Simulation summary

TaMo3Se8 (No. 25), Cl substituting for Se (ClSe) (site 3 of 4), 1 in 16 by r2SCAN+D3(BJ) => substitution energy 0.24 eV
Li4Sr3Ge2N6 (No. 12), C substituting for N (CN) (5-fold site), 1 in 18 by vdW-DF => theoretical widest gap near the Fermi level 1.762 eV, theoretical gap between filled and empty levels 0.442 eV
ScZrS (No. 129) by GGA-PBEsol => density of states within about 0.4 eV of the Fermi level 0.793 states/eV per atom
CdMg5O6 (Cm) by r²SCAN => formation energy -2.61 eV per atom
Hf3ZrC2N2(11-20) surface (No. 160), 8.1 Å film by HLE17 => density of states within about 0.2 eV of the Fermi level 0.303 states/eV per atom
IrNiCu4 (No. 123) by r²SCAN => volume 11.8 Å³ per atom
MnRh5Cu2 (I4/mmm), (100) surface, 7.5 Å film by r²SCAN => density of states within about 0.2 eV of the Fermi level 1.301 states/eV per atom, spin polarisation near the Fermi level 35.60 %, largest spin moment on one atom 4.243 μB
calcium ruthenium trioxide, slab model of the (001) surface, about 8 Å thick by LDA => work function 4.43 eV
Mg4PbP2As2 (P4/mmm) by r²SCAN => lattice constant a 4.392 Å, lattice constant c 11.47 Å
Ti3Ir2Si3 (No. 63), Cu substituting for Ir (CuIr), 1 in 12 by r²SCAN => lattice constant a 3.806 Å, lattice constant b 10.02 Å, lattice constant c 12.39 Å, mean distance from the doped site to its 4 nearest neighbours 2.344 Å, change in volume per atom -0.383 %
Rh3Pt (No. 221) by HISS => density of states within about 0.4 eV of the Fermi level 0.945 states/eV per atom
Mn2Rh9Cu (P4/mmm), neutral Rh vacancy (site 3 of 4), 48-atom cell by r2SCAN+rVV10 => density of states within about 0.4 eV of the Fermi level 1.241 states/eV per atom, spin polarisation near the Fermi level 32.18 %, largest spin moment on one atom 3.840 μB